Computed values

PBE run on Mg₂SnS₃ (magnesium tin sulfide) (Immm), (010) slab, 13.7 Å slab (remark: doubtful: it includes the strain energy of another functional's geometry) finished: E_surf = 0.15 J/m²
PBE run on SnSiO₄ (P4̄2₁m), (100) slab, 9.1 Å slab finished: CBM depth below vacuum = 5.54 eV
PBE run on YSc₂AlN₄ (yttrium scandium aluminum nitride) (P2/m) finished: lattice parameter a = 5.562 angstrom, length of lattice vector b = 3.207 angstrom, c = 5.601 angstrom
PBEsol run on Ag2CuAl9 (P4/mmm), neutral B interstitial, 24-atom cell (remark: doubtful) finished: density of electronic states g(E) within roughly 0.4 eV on either side of the Fermi level = 0.350 states/eV per atom
vdW-DF-cx run on ScGa₂AlO₆ (scandium gallium aluminum oxide) (R3), Cd_Ga center (site 2 of 2), substituted fraction x = 1/8 finished: highest spin moment of any atom = 0.101 μB
PET-OMat-S (machine-learned potential) run on intermetallic Ta₃Nb (Fm3̄m), Ti_Ta center (next to 4 Nb and 4 Ta), substituted fraction x = 1/24 finished: substitution energy = 0.14 eV
r²SCAN+D4 run on CdO (cadmium oxide) (F4̄3m), (110) slab, 5.5 Å slab (remark: doubtful: it includes the strain energy of another functional's geometry) finished: E_surf = 0.99 J/m² [expt.: CdO (Fm-3m): mean surface energy 0.5 J/m² (rough surface enthalpy from heat of dissolution of powder, heat of solution calorimetry)]
PBEsol run on intermetallic FeCo₂, (0001)-oriented slab, ~12 Å thick ({111} of the parent cubic lattice), outermost Co replaced by Pt (remark: doubtful) finished: net magnetic moment μ = 1.51 μB per atom
HSE06 run on β-ZrNCl, 2D sheet, 1L nanosheet finished: ionization potential = 7.38 eV
PBEsol run on AlB2-type MgB2 (P6/mmm), (11-20) surface, 7.7 Å film finished: density of electronic states g(E) within roughly 0.2 eV on either side of the Fermi level = 0.338 states/eV per atom
PBE run on ScInS₃ (scandium indium sulfide) (Cm), (010) slab, 5.7 Å slab finished: ionization potential = 5.85 eV
PBE+D3(BJ) run on Al₇SnTe₂Se₂S₄ (P3m1), near configuration (remark: doubtful) finished: pair interaction energy (negative = attractive) = 0.530 eV
MACE-MPA-0 (machine-learned potential) run on HfZrSiGeO₈ (I4̄) finished: compression modulus = 217 GPa
HSE06@PBE run on HfZrO₄ (hafnium zirconium oxide) (Pban), neutral Va_Hf center, 24 atoms per supercell finished: calculated largest energy gap near the Fermi level = 3.133 eV, calculated E_LUMO − E_HOMO = 1.702 eV, net spin magnetization integrated over the cell = 4 μB, highest spin moment of any atom = 0.415 μB
PET-MAD-S 1.6+D3(BJ) (machine-learned potential) run on InGa₃Al₂N₆ (indium gallium aluminum nitride) (Pm), Pb_Al center (site 2 of 2), substituted fraction x = 1/4 finished: substitution energy = 5.37 eV
MS2 run on BN (P6̄m2), 2D sheet, 2 layers thick (remark: doubtful) finished: ionization potential = 5.94 eV
r2SCAN run on In₂TeSe (P4/mmm) finished: cell volume per atom = 27.8 Å³/atom
HSE06@PBE run on LiAsF₆ (R3̄), Ru_As center, substituted fraction x = 1/4 (remark: doubtful) finished: calculated largest energy gap near the Fermi level = 3.777 eV
r2SCAN run on Nowotny–Juza LiMgAs, (110) slab, 8.8 Å slab finished: calculated smallest direct gap = 2.022 eV
PBE+D3(BJ) run on ScSbSe₂Te (R3m), 2D sheet, 3 layers thick finished: avg. NN distance rNN = 2.795 angstrom, vertical distance between the top and bottom atoms = 25.95 angstrom, average spacing between adjacent layers = 9.614 angstrom
PBE run on Zn₂CdSb₂P₄ (P4̄2m) finished: cell volume per atom = 25.1 Å³/atom
PBEsol run on MgZnF₄ (magnesium zinc fluoride) (I4₁md) (remark: doubtful) finished: direction-averaged hole mass mh (harmonic mean) = 2.872 m_e
MACE-MPA-0 (machine-learned potential) run on BaCaTiNbO₆ (P4mm) finished: highest zone-center phonon frequency of the computed cell = 585.6 cm^-1
LDA run on NbS₂ (niobium sulfide) (P6₃/mmc), 2D sheet, 1L nanosheet finished: density of electronic states g(E) within roughly 0.2 eV on either side of the Fermi level = 0.857 states/eV per atom